DFT results

The (110) surface of NbRh2Al [P4/mmm] (4.1 Å film) was studied in PET-OMat-S (machine-learned potential), where its surface energy equals 2.22 J/m².
A (110)-oriented surface of Pd-Zn compound Pd5Zn6 [C2/m, #12] (10.5 Å film) was studied in HISS, where its density of states within about 0.2 eV of the Fermi level equals 0.257 states/eV per atom.
Within SevenNet-0 (machine-learned potential), a (11-20)-oriented surface of ScInSe2 (scandium indium selenide) [R-3m, #166] (9.6 Å film) is found to have a surface energy of 0.48 J/m².
Within DFT-r2SCAN, the scheelite-type lutetium vanadate (101) surface [I4_1/a, #88] (13.5 Å film) is found to have a surface energy of 1.13 J/m².
Within DFT-r2SCAN, Ti2In2N [R-3m] is found to have a volume of 16.4 Å³ per atom.
Within DFT-HSE06, Rb8K4As3P [Imm2, #44] is found to have a formation energy of -0.30 eV per atom.
V(Y)[0] in Mg3Y3PtCuZn [P3, #143] (27-atom cell) was studied in DFT-PBEsol, where its density of states within about 0.4 eV of the Fermi level equals 0.772 states/eV per atom.
A (110)-oriented surface of Ta-Nb compound Ta8Nb [I4/mmm, #139] (13.9 Å film) was studied in DFT-HSE06, where its calculated band gap equals 0.00 eV.
Within PET-OMat-S (machine-learned potential), the Fe-Co-Al compound Fe2Co7Al3 [Immm, #71] is found to have a bulk modulus of 193 GPa.
Within DFT-r2SCAN, V(As)[0] (site 1 of 4) in In2GaAs2Sb [P1, #1] (36-atom cell) is found to have a mean outward shift of the defect site's first shell of neighbours of -0.163 Å and a largest shift of a host atom of 1.141 Å.
Within vdW-DF-C09, the (110) surface of MgLaYAg [P4mm] (10.6 Å film) is found to have a work function of 2.79 eV.
Within SevenNet-l3i5 (machine-learned potential), Co2Cu2Al [I4/mmm] (remark: doubtful: it relaxed to a cell whose proportions differ from the given one's by over 8%) is found to have a lowest optical phonon at the zone centre (negative if imaginary) of 154.4 cm⁻¹.
Ge2Bi3SbTe8 [Pm, #6] was studied in optB88-vdW (remark: doubtful: it includes the strain energy of another functional's geometry), where its energy of mixing from GeBi2Te4 and GeSb2Te4 in the R-3m structure equals 0.214 meV/atom.
Rb2PdF2Cl2 [Cmmm] was studied in DFT-PBEsol, where its calculated widest gap near the Fermi level equals 1.862 eV and its calculated gap between filled and empty levels equals 1.581 eV.
Within DFT (LDA), Ca2LaYIr2Zn2 [C2, #5] is found to have a density of states within about 0.4 eV of the Fermi level of 0.644 states/eV per atom.
Within DFT-HSE06, the Ti-Nb-Mo compound TiNb2Mo5 [I4/mmm, #139] is found to have a density of states within about 0.4 eV of the Fermi level of 0.654 states/eV per atom.
Zr(Hf)[0] (site 4 of 4) in Hf4ZrSSe9 [P3m1, #156] (45-atom cell) was studied in r2SCAN+D3(BJ), where its mean outward shift of the defect site's first shell of neighbours equals 0.019 Å and its largest shift of a host atom equals 0.019 Å.
A (101)-oriented surface of Sc4ZrN4 (scandium zirconium nitride) [I4/m, #87] (11.4 Å film) was studied in DFT-PBEsol, where its work function equals 2.95 eV.
TiVNi2Si4 (titanium vanadium nickel silicide) [I4/mmm, #139] was studied in AM05 (remark: doubtful: it includes the strain energy of another functional's geometry), where its formation energy equals -0.56 eV per atom.
V(Si)[0] (site 11 of 12) in ordered Ge0.25Si0.75 [Pm, #6] (32-atom cell, Ge-rich) was studied in DFT-r2SCAN (remark: doubtful: it includes the strain energy of another functional's geometry), where its formation energy equals 3.68 eV.
Within MACE-MPA-0 (machine-learned potential), Sr2MoWO8 (strontium molybdenum tungsten oxide) [I-4m2, #119] is found to have a transverse speed of sound in a polycrystal of 2.110 km/s and an elastic Debye temperature of 271.4 K.
Within HSE03, a slab model of the (010) surface of Ti-Ru-Al compound TiRu3Al2 (about 13 Å thick ({110} on the underlying cubic axes)) is found to have a density of states within about 0.2 eV of the Fermi level of 0.541 states/eV per atom.
Within BEEF-vdW, the L12 VPd3 (111) surface (8.9 Å film) is found to have a net magnetic moment of 0.35 μB per atom.
Within SG4, CoNiB2 (cobalt nickel boride) [C2/m, #12] is found to have a volume of 7.7 Å³ per atom.
Sr4AuGa [P4/mmm] was studied in PET-OMat-S (machine-learned potential), where its shear modulus (Hill average) equals 11.26 GPa, its Young's modulus (Hill average) equals 28.40 GPa, its elastic constant C11 equals 40.43 GPa, its elastic constant C12 equals 14.43 GPa, its elastic constant C13 equals 11.48 GPa and its elastic constant C33 equals 27.03 GPa.
the Sc-Ru-Ag compound Sc6Ru5Ag [Immm, #71] was studied in DFT (LDA), where its density of states within about 0.4 eV of the Fermi level equals 0.649 states/eV per atom.
Within DFT-r2SCAN, the (110) surface of Sc2AsSb [P4/mmm] (11.2 Å film) is found to have a mean distance to the nearest neighbour of 2.769 Å, a distance between the film's outermost nuclei of 9.174 Å and a shortest distance between two atoms of 2.641 Å.
Within SevenNet-0 (machine-learned potential), the (0001) surface of Fe3Si [P63/mmc] (8.1 Å film) is found to have a surface energy of 1.42 J/m².
Within HSEsol+SOC, a slab model of the (111) surface of Ti3Te (titanium telluride) (about 7 Å thick) is found to have a density of states within about 0.2 eV of the Fermi level of 1.087 states/eV per atom.
Neutral antisite vanadium on the Mn sublattice in manganese(II) pyrovanadate (Mn2V2O7) [P-1, #2] (66-atom cell) was studied in DFT-r2SCAN, where its mean outward shift of the defect site's first shell of neighbours equals -0.150 Å and its largest shift of a host atom equals 0.477 Å.
Within DFT-PBEsol, Ca(In) in α-copper indium selenide (1 in 8) is found to have a substitution energy of -1.66 eV.
Within HSEsol, Na2LaSbS4 [P2/m, #10] (remark: doubtful) is found to have a mean electron effective mass of 0.36 electron masses.